crystal; system; theory; remark; result
amorphous In-Zn oxide (In:Zn = 1:2); O atom (bonded to 2 In and 2 Zn at 1.90 to 2.26 Å), defect-free, quenched sample 4; HSE06 on r²SCAN geometries; "such values missed their lab check; a learned potential made the glass"; ¹⁷O NMR quadrupolar coupling parameter C_Q 2.98 MHz
gas-phase ligand exchange Ta(N(CH3)2)5 + Si2H6 → TaH(N(CH3)2)4 + CH3N(CH3)SiH2SiH3; -; ωB97X-D3(BJ); -; "activation entropy at 298 K and 1 bar relative to the separated reactants on the singlet surface -190.9 J/(mol K); vibrational zero-point component of Δ‡H on the singlet PES referenced to the separated reactants 13.8 kJ mol⁻¹"
reaction Ni(CH2CHCH2)(Cp)* → Ni(cyclo[CCHCHCHCH])(CH2CHCH2)* + H* on Al/Ni-terminated NiAl(110) precovered with 12.8 Al per nm²; slab area 0.94 × 10⁻¹⁴ cm² per cell; rev-vdW-DF2; "this method missed its lab check on clean surfaces' barriers; the surface itself rearranges; a lower path, on which other bonds change too, may exist; it binds differently on the clean surface"; ΔΔE_TS (covered − clean, each vs. gas phase) 0.02 eV
ligand-exchange pathway from TaHF4 + BH3 to TaH2F3 + BH2F in the gas phase; -; collision-limit rate theory on CCSD(T)//ωB97X-D3(BJ); "not checked against measurements; no saddle was found, and the real rate may be far lower; the pair may be trapped as a complex"; "log10 of the upper-bound bimolecular rate constant in cm³/(molecule·s) at 100 °C (high-pressure limit) -14.3; log10 of the upper-bound bimolecular rate constant in cm³/(molecule·s) at 200 °C (high-pressure limit) -13.1; log10 of the upper-bound bimolecular rate constant in cm³/(molecule·s) at 300 °C (high-pressure limit) -12.3; log10 of the upper-bound bimolecular rate constant in cm³/(molecule·s) at 400 °C (high-pressure limit) -11.7"
A-La2O3; vanadium atom occupying a lanthanum lattice site, charge +1, spin 1/2, about Cs symmetry, nucleus: La with 7 O at 2.32 to 2.73 Å, 3.39 Å from the atom with the most spin; PBEsol on HSE06 geometries; "hardly checked against measurements for such a metal; the isotropic part lacks core polarization"; "¹³⁹La Fermi contact hyperfine coupling 55.2 MHz; anisotropic ¹³⁹La hyperfine coupling constant b (A∥ = a + 2b) 2.39 MHz"
the aqueous cleavage of the Si-C bond of SiF3-CH2Si(OH)3 (a cluster model of SiC or SiCO) by water; 3 further explicit waters, in pure water, associative path; PBE0-D3(BJ)/SMD//B3LYP-D4; "this method missed its lab check; no saddle was found, so a constrained structure stands in for it"; Gibbs free energy of the first transition state (Si-O bond formation) relative to the separated reactants at 25 °C 21.2 kJ mol⁻¹
adsorbed SiICH3 splitting into adsorbed CH3 and SiI on tetragonal MoSi2(110) with Mo/Si termination; -; optB88-vdW//rev-vdW-DF2; not checked against measurements; energy of reaction with all species adsorbed separately 0.35 eV
amorphous SiO2 with a surface concentration of 1.4 free –OH sites/nm²; "etch step (*O)SiF3 + H2O(g) → *OH + SiF3(OH)(g) (H2O breaking the last Si-O back bond; once the site has reacted with 2 HF), initial d(Si-F) = 1.56, 1.57, 1.58 Å and d(Si-O) = 1.59 Å at the reacting Si, 1.59 Å bond broken, cell area 1.45 nm²"; HSE06-D3(BJ)//r²SCAN+rVV10 with a ωB97M-V cluster correction; "r2SCAN+rVV10 missed its lab check on barriers; a higher saddle may lie on the way; one patch of a glass that a learned potential made; one site of one small amorphous model; the surface is metastable, as it has a lower form"; "intrinsic activation barrier (referenced to the adsorbed reactants) 1.15 eV; ΔE‡ measured from the separated reactants 0.58 eV; reverse barrier height measured from the adsorbed product state 1.03 eV"